DFT results

At the rev-vdW-DF2 level, the step MoI4* + Al* → MoI3* + AlI* on Mo(110) with a preadsorbed Al coverage of 14.3 nm⁻² (slab cell with a surface area of 1.12 nm²) shows a r(Mo···I) of the scissile bond in the transition structure of 3.53 Å, an I–Al distance in the transition state, forming bond of 2.70 Å, an abs(ν_imag) at the TS, rigid slab of 43 1/cm, a q_Bader(ads) at the TS of -2.21 e and a ZPE difference between transition state and initial state of -0.01 eV.
At the rev-vdW-DF2 level, I transfer from adsorbed MoOI2 to the Mo/Si-terminated tetragonal MoSi2(110) surface to give MoOI* and I* (remark: the saddle has no imaginary mode on a rigid slab) shows a r(Mo···I) of the scissile bond in the transition structure of 3.60 Å, a q_Bader(ads) at the TS of -1.66 e and a ZPE difference between transition state and initial state of -0.01 eV.